According to HSE06 ΔSCF, a Si atom (bonded to 2 O at 1.64 to 1.66 Å, 1 C at 1.87 Å and 1 Si at 2.51 Å; 1.5 Å from the defect's centre; 0.4 Å into the amorphous SiO2 from the interface) at an O vacancy (charge 0; 0.3 Å into the amorphous SiO2 from the interface) in a stack of SiO$_{2}$ film on (1$\bar{1}$00)-oriented 4H-SiC (remark: atoms' shifts narrowly missed their lab check; one small model of the interface; the frozen core made Si's shifts 12% too large in test molecules; includes this model's interface dipole) has a shift in the silicon 2p core-electron binding energy from its mean inside the pristine 4H-SiC of 0.87 eV.
According to PBEsol ΔSCF on HSE06 geometries, a Si atom (bonded to 3 O at 1.62 to 1.65 Å and 1 Si at 2.56 Å; 1.3 Å from the defect's centre; 1.7 Å into the amorphous SiO2 from the interface) at an O vacancy (charge 0; 2.2 Å into the amorphous SiO2 from the interface) in a stack of SiO$_{2}$/strained-Si$_{0.75}$Ge$_{0.25}$(001) (in-plane lattice constant of Si) (remark: atoms' shifts narrowly missed their lab check; one small model of the interface; the alloy is an ordered stand-in; the frozen core made Si's shifts 12% too large in test molecules) has a defect-induced shift in the Si 2p binding energy of the same atom of -0.51 eV, a ΔE$_{B}$^initial(Si 2p) vs. the same atom without the defect of -0.02 eV and a final-state contribution to the Si 2p core-level shift relative to the same atom without the defect of -0.49 eV.
According to PBEsol ΔSCF on r²SCAN geometries, a S atom occupying a C lattice site adjacent to an O atom occupying a C lattice site (S$_{\mathrm{C}}$–O$_{\mathrm{C}}$) in 4H-CSi (4H polytype, charge 0, on the C site with 4 Si at 1.89 Å and the C site with 4 Si at 1.88 to 1.90 Å, atom: Si with 1 O at 1.67 Å, 2 C at 1.88 to 1.91 Å, 2 Si at 2.32 to 2.62 Å and 1 S at 2.58 Å, 1.7 Å from the defect) (remark: such values missed their lab check; the frozen core may make Si's shifts 10 to 20% too large) has a Si 2p binding energy shift with respect to the corresponding site in the pristine bulk of -0.29 eV and a Si 2p core-level binding energy shift relative to the average over Si sites in the perfect crystal of -0.31 eV.
According to r²SCAN ΔSCF on HSE06 geometries, a Si atom (bonded to 2 H at 1.48 to 1.49 Å, 1 O at 1.64 Å and 1 Ge at 2.38 Å; bonded to the added H; 0.2 Å into the amorphous SiO2 from the Si0.75Ge0.25/SiO2 interface at the channel's lower face) at interstitial H (charge 0; spin moment 1 μB; 1.4 Å into the amorphous SiO2 from the Si0.75Ge0.25/SiO2 interface at the channel's lower face) in a stack of HfO$_{2}$/SiO$_{2}$ on strained Si$_{0.75}$Ge$_{0.25}$(001) lattice-matched in plane to Si (remark: atoms' shifts narrowly missed their lab check; one small model of the interface; the alloy is an ordered stand-in; the mean of any spin-split line; the frozen core made Si's shifts 12% too large in test molecules; includes this model's interface dipole) has an E$_{B}$(Si 2p) − ⟨E$_{B}$⟩(Si 2p inside defect-free Si$_{0.75}$Ge$_{0.25}$) of 1.29 eV.
At the r²SCAN ΔSCF level, a Si vacancy defect adjacent to a P atom occupying a Si lattice site (Vac$_{\mathrm{Si}}$–P$_{\mathrm{Si}}$) in zircon-type HfO$_{4}$Si (charge -3, atom: Si with 6 O at 1.79 to 1.81 Å, part of the defect) (remark: such values missed their lab check; the frozen core may make Si's shifts 10 to 20% too large) shows a Si 2p core-level shift relative to the perfect crystal of -0.86 eV, an initial-state term of ΔE$_{B}$(Si 2p) (defective minus perfect crystal) of -0.49 eV and a screening contribution to the Si 2p binding-energy shift with respect to the pristine crystal of -0.37 eV.
At the r²SCAN ΔSCF on HSE06 geometries level, a Si atom (bonded to 2 N at 1.73 to 1.75 Å and 2 Si at 2.34 to 2.36 Å; bonded to the added N; 1.2 Å into the Si from the interface) at a regular Si-Si bond with added NH (charge 0; 0.8 Å into the Si from the interface) in a stack of nitrided SiO$_{2}$/Si(001) (remark: atoms' shifts narrowly missed their lab check; one small model of the interface; the frozen core made Si's shifts 12% too large in test molecules) shows a defect-induced shift in the Si 2p binding energy of the same atom of 0.31 eV.
At the r²SCAN ΔSCF on HSE06 geometries level, a Si atom (bonded to 3 N at 1.74 to 1.77 Å and 1 Se at 2.19 Å; bonded to the added Se; 6.0 Å into the amorphous Si3N4 from the other interface) at an N dangling bond (backed by two Si) with Se in place of the N (charge 0; 5.6 Å into the amorphous Si3N4 from the interface) in a stack of SiO$_{2}$-covered Si$_{3}$N$_{4}$ (remark: atoms' shifts narrowly missed their lab check; one small model of the interface; the frozen core made Si's shifts 12% too large in test molecules) shows a Si 2p BE shift (reference: mean peak position inside the amorphous Si$_{3}$N$_{4}$, defect absent) of 0.12 eV.